DFT results

CuMn2O6 (P-31m, no. 162)
functional: r²SCAN+U
ε_1 at 633 nm: 6.7
imaginary part of the relative permittivity at 633 nm: 5.7

Ca2P (Fm-3m, no. 225)
functional: r²SCAN+rVV10
ε_1 at 633 nm: 4.1
imaginary part of the relative permittivity at 633 nm: 4.2